Computed values

LaYIr2Ge4 (Immm)
functional: DFT (r2SCAN)
La 5d PDOS per atom integrated over occupied states: 2.1
DOS-weighted average of E − E_F over occupied La 5d states: -2.51 eV
La 4f PDOS per atom integrated over occupied states: 0.2
DOS-weighted average of E − E_F over occupied La 4f states: -1.88 eV
Y 4d PDOS per atom integrated over occupied states: 2.2
DOS-weighted average of E − E_F over occupied Y 4d states: -2.99 eV

BrH2N3Sr6 (P-3m1)
functional: DFT (r2SCAN)
N 2p PDOS per atom integrated over occupied states: 4.9
DOS-weighted average of E − E_VBM over occupied N 2p states: -0.31 eV
H 1s PDOS per atom integrated over occupied states: 1.6
DOS-weighted average of E − E_VBM over occupied H 1s states: -3.01 eV
Br 4p PDOS per atom integrated over occupied states: 5.7
DOS-weighted average of E − E_VBM over occupied Br 4p states: -4.11 eV

Ag2CuHF6 (Pmn21)
functional: r2SCAN+U
F 2p PDOS per atom integrated over occupied states: 5.7
DOS-weighted average of E − E_VBM over occupied F 2p states: -4.03 eV

rubidium copper mercury fluoride Rb4Cu3HgF12 (Im-3m)
functional: r2SCAN+U
F 2p PDOS per atom integrated over occupied states: 5.8
DOS-weighted average of E − E_VBM over occupied F 2p states: -3.53 eV